Computed values

Formula  Case  Method  Largest Cl-Si-H angle [degrees]
gaseous SiHCl3⁻  doublet, anion of: trichlorosilane (TCS)  ωB97X-D3(BJ)  104